[SevenNet-l3i5 (machine-learned potential)] Ba2Mg6PbSi2 [Cm]: mean atomic volume = 28.2 A^3/atom
[MACE-MPA-0 (machine-learned potential)] BaVNiP2 [I-4m2, tetragonal], +2% biaxial strain in the (001) plane: mean atomic volume = 20.0 A^3/atom
[LDA] SiCl4 [I-43m, cubic], at 2 GPa: mean atomic volume = 25.1 A^3/atom
[r2SCAN] HgTe [F-43m]: total-energy difference E − E_P42/mnm = -46.17 meV/atom